| Compound | Space group | Case | Method | Remark | Surface energy [J/m2] |
|---|---|---|---|---|---|
| Pt7Pd(331) | Fm-3m | - | r2SCAN meta-GGA | - | 1.92 |
| tetragonal pentamolybdenum trisilicide(111) | - | - | r2SCAN meta-GGA | - | 2.60 |
| InSc2S4(20-1) | C2/m | another termination | r2SCAN meta-GGA | - | 0.44 |
| ScIn3S6 | R3 | (0001) surface | r2SCAN meta-GGA | - | 0.27 |
| Ga3Ho(10-10) | P63/mmc | - | r2SCAN meta-GGA | - | 1.12 |
| Nb2TiB4(114) | Immm | - | DFT (PBEsol) | - | 3.49 |
| VTc | Pm-3m | (110) surface | r2SCAN meta-GGA | - | 3.22 |
| AlCo4Mn3(310) | Im-3m | - | r2SCAN meta-GGA | - | 2.35 |
| LiBi | P4/mmm | (201) surface | r2SCAN meta-GGA | - | 0.40 |
| Ni8Ta5(0001) | R-3m | spin-restricted | r2SCAN meta-GGA | - | 2.19 |
| B20 cobalt monosilicide(201) | - | spin-restricted | DFT-LDA | - | 2.51 |
| Bi4Pb7Se13(101) | C2/m | - | r2SCAN meta-GGA | - | 0.32 |
| AgPN2(101) | I-42d | - | r2SCAN meta-GGA | may be polar | 1.56 |
| NiMg5Nd(100) | Cmcm | spin-restricted | DFT (PBEsol) | - | 0.96 |
| As2TeSe6(100) | C2/m | - | r2SCAN+D4 | - | 0.23 |
| RhNiAs(210) | Pnma | spin-restricted | r2SCAN meta-GGA | - | 1.19 |